DFT results

Crystal; Space group; Case; Functional; Remark; Result
Sb₂Te₂S; R-3m; Sb monovacancy; hybrid DFT (HSE06); -; "E(0/−) - E_VBM 0.00 eV; E_CBM - E(0/−) 0.46 eV; E(−/2−) - E_VBM 0.00 eV; E_CBM - E(−/2−) 0.46 eV; E(2−/3−) - E_VBM 0.00 eV; E_CBM - E(2−/3−) 0.46 eV"
Ba₂ZnGe₂O₇; P-42₁m; Ni on the Zn site; r²SCAN with HSE06 band edges; -; E(2+/+) - E_VBM 0.11 eV
ordered Hf₀.₅Zr₀.₅O₂; Cmmm; W on the Zr site; r²SCAN with HSE06 band edges; further charges may be stable; "E(2+/+) - E_VBM 3.21 eV; E_CBM - E(2+/+) 2.08 eV; E(+/0) - E_VBM 3.69 eV; E_CBM - E(+/0) 1.61 eV; E(0/−) - E_VBM 4.12 eV; E_CBM - E(0/−) 1.17 eV"
monoclinic HfO2; P21/c; Ba on Hf's site next to C on O's site; DFT (r2SCAN); -; E(2+/+) - E_VBM 2.45 eV